DFT results

Cu$_{3}$W (P6$_{3}$/mmc); HSE06 hybrid DFT; formation energy 0.58 eV/atom
ordered GaSb$_{0.75}$P$_{0.25}$ (P-43m); HSE06 hybrid DFT; calculated band gap 0.56 eV
RbSbZn (P-6m2); GGA-PBEsol; elastic constant C13 5.96 GPa; elastic constant C33 36.25 GPa; elastic constant C44 10.42 GPa; Poisson's ratio (Hill average) 0.229; longitudinal speed of sound in a polycrystal 3.345 km/s; transverse speed of sound in a polycrystal 1.983 km/s
In3GaAlN5 (R3m); GFN1-xTB (tight binding) (remark: without LO-TO splitting); highest zone-center phonon 518 cm-1
Cl$_{4}$FeLi (I-4); PET-OMat-S (machine-learned potential) (remark: doubtful: it relaxed to a cell whose proportions differ from the given one's by over 8%); lowest optical phonon at the zone centre (negative if imaginary) 48.92 cm⁻¹
NbTa2W3 (P2/m); GGA-PBEsol; density of states within about 0.2 eV of the Fermi level 0.716 states/eV per atom; shear modulus (Hill average) 81.80 GPa; Young's modulus (Hill average) 222.0 GPa; Drude plasma energy (mean over directions) 7.431 eV; resistivity times mean free path, ρλ (mean over directions) 7.095 10⁻¹⁶ Ω m²; Poisson's ratio (Hill average) 0.357
SrPdTe (P-6m2); GGA-PBEsol; density of states within about 0.2 eV of the Fermi level 0.201 states/eV per atom; mean Fermi velocity 3.661 10⁵ m/s; shear modulus (Hill average) 26.63 GPa; Young's modulus (Hill average) 69.79 GPa; elastic constant C11 126.5 GPa; elastic constant C12 78.11 GPa
CdSbI (P21/m); optB88-vdW (remark: without LO-TO splitting); highest zone-center phonon 179 cm-1
AlNbW (Cmcm); HSE06 hybrid DFT; calculated band gap 0.00 eV
C$_{3}$Hf$_{2}$Mo$_{2}$ (I4/mmm); SevenNet-0 (machine-learned potential); shear modulus (Hill average) 86.43 GPa; Young's modulus (Hill average) 230.0 GPa; elastic constant C11 460.4 GPa; elastic constant C12 107.0 GPa; elastic constant C13 144.6 GPa; elastic constant C33 336.0 GPa
Ag$_{3}$Bi$_{2}$K$_{3}$ (R-3m); GGA-PBEsol; electron effective mass 0.20 m_e
PtSi$_{3}$Sr (Fmm2); HSE06 hybrid DFT; calculated band gap 0.00 eV